Calculated properties

Compound & Symmetry & Method & Result \\
\hline
TiReSi & P6̄2m, #189 & r2SCAN & bulk modulus 238 GPa \\
PbSc₂Se₄ & Pnma, #62 & r2SCAN+SOC & valence spin splitting 0.00 meV; valence spin splitting coefficient α 0.00 eV Å; conduction spin splitting 0.00 meV; conduction spin splitting coefficient α 0.00 eV Å \\
AgNO₂ & C2, #5 & r2SCAN+SOC & valence spin splitting 4 meV; valence spin splitting coefficient α 0.11 eV Å; conduction spin splitting 26 meV \\
SrFeCmRuO₆ & Pc, #7 & r2SCAN+U & energy above hull 20 meV/atom; density 8.11 g/cm³; net moment 0.00 μB per formula unit; formation energy with spin-orbit coupling -2.406 eV/atom \\